Simulation summary

## bare Ru(0001) versus β-Si3N4(0001) with 6.0 Cl and 6.0 NH per nm², initial uptake of RuO4 with no inhibitor, precursor at 10 Pa
transition-state theory on rev-vdW-DF2//r²SCAN+rVV10 (no better than guessing on published processes) results
remark: this method missed its lab check on sticking probabilities; first steps on ideal surfaces, not a film's selectivity; this approach missed its lab check on selectivity; uptake on Ru(0001) may be too high; uptake on chlorinated Si3N4 may be too low
log10 of the uptake rate on Ru(0001) over that on chlorinated Si3N4 (150 °C): 22.5
log10 of the uptake rate on Ru(0001) over that on chlorinated Si3N4 (250 °C): 19.4